| compound | symmetry | case | theory | E$_{vac}$ − E$_{VBM}$ [eV] |
|---|---|---|---|---|
| LiGaBr4 | P21/c | (13-3) surface, ending in 0.5 Br (out of LiGaBr4) over half a plane of LiGaBr4, LiGaBr3.5 (out of LiGaBr4) and LiGaBr4, from the bulk band edges | HSE06 | 7.9 |